AM05 run on Cd₆S₅Se [P2/m, monoclinic], bromine substituting for sulfur (site 3 of 3), 1 out of 10 (remark: doubtful: it includes the strain energy of another functional's geometry) finished: ΔE_sub = -0.4 eV